Within r²SCAN, RbDyO<sub>2</sub> (R-3m) is found to have an energy spacing of the two uppermost valence bands of 0.00 eV.
C<sub>7</sub>H<sub>5</sub>LaO<sub>7</sub>S (P-1) was studied in r²SCAN+rVV10, where its ∂E<sub>g</sub>/∂p equals -16.7 meV/GPa, its calculated band gap volume deformation potential equals 0.58 eV, its calculated logarithmic volume derivative of the minimum direct bandgap equals 0.48 eV and its bulk modulus (K) equals 34.5 GPa.
Y<sub>6</sub>MgAg<sub>5</sub> (Immm) was studied in r²SCAN, where its R(450 nm) equals 38 %, its R(550 nm) equals 45 %, its R(633 nm) equals 49 % and its R(650 nm) equals 50 %.
K2HgZn3F12 (C2/m) was studied in r²SCAN, where its Fermi-level density of states equals 0.24 per eV per atom.
Within r²SCAN+rVV10, MgSnP (C2/m) is found to have a cell volume per atom of 26.1 Å3/atom.
Within r²SCAN, Li<sub>3</sub>Y<sub>2</sub>PuS<sub>6</sub> (C2/m) is found to have a hole effective mass at 10° from the c axis of 23 m_e.
Rb<sub>3</sub>AuPb<sub>4</sub> (Pmmn) was studied in HSE, where its calculated min. direct gap equals 0.88 eV, its calculated E<sub>g</sub>^SOC equals 0.72 eV and its calculated minimum vertical band gap in the presence of SOC equals 0.83 eV.
AgScI<sub>4</sub> (P2/m) was studied in r²SCAN+rVV10 shifted to the HSE06 gap, where its calculated E<sub>onset</sub> − E<sub>g</sub> equals 0.75 eV, its lowest photon energy with direct absorption coefficient α<sub>dir</sub> ≥ 10 μm⁻¹ equals 2.76 eV, its direct-transition absorption coefficient α(589 nm) equals 0.53 per μm and its photovoltaic efficiency limit of a 0.5 μm film from direct optical transitions equals 12.4 %.